Calculations on a sheet of Sn2PtSSe5 (+1.5% biaxial strain in its plane) with PBE0@PBE (remark: doubtful) yield a valence band maximum below the vacuum level of 6.7 eV. Calculations on SnSi2Ge3 in I-4m2 with SCAN (remark: doubtful) yield an effective mass of electrons of 0.06 m_0. Calculations on Zr2TiPdSi4 in Pm (-1.2% biaxial strain parallel to (010)) with PET-OMAD-S (machine-learned potential) yield a cell volume per atom of 16 A^3/atom. Calculations on La3Rh2 in R-3 with DFT-LDA yield a density of states N(E) averaged over approximately E_F ± 0.4 eV of 0.838 states/eV per atom.